Calculated properties

| Crystal | Symmetry | Case | Theory | Remark | Result |
|---|---|---|---|---|---|
| MoVS3Se | P3m1 | neutral point defect Vac(S) (site 3 of 6), 36-atom host supercell | HISS | doubtful: the run may have ended in a false, metastable or unconverged electronic or spin state | net spin moment of the cell 4.143 μB; largest spin moment on one atom 1.185 μB |
| anti-post-perovskite V3PN | - | - | hybrid DFT (HSE06) | doubtful: it includes the strain energy of another functional's geometry | energy of formation -1.07 eV per atom |
| WPtAl | I-4m2 | neutral point defect V(W) (next to 6 Al, 4 Pt and 2 W), 24-atom host supercell | hybrid DFT (HSE06) | - | density of states within about 0.4 eV of the Fermi level 0.397 states/eV per atom |
| WMo2Se3Te3 | Cm | - | HSE06+D3 | - | calculated smallest direct gap 1.822 eV |
| (110) ZrIrNiAl surface | F-43m | 8.8 Å thick | DFT (PBEsol) | - | surface energy 1.81 J/m² |
| Nb3MoAs6 | Cm | - | DFT (r2SCAN) | - | mean distance from Mo to its 6 nearest neighbours 2.572 Å; mean distance from Nb to its 6 nearest neighbours 2.625 Å |
| (010) FrCuAs surface | C2/m | 4.1 Å thick | hybrid DFT (HSE06) | doubtful | calculated smallest direct gap 0.370 eV |
| Cs3CdCl5 | I4/mcm | Li substituting for Cd, 1 in 4 | DFT (r2SCAN) | - | net spin moment of the cell 1 μB; largest spin moment on one atom 0.145 μB |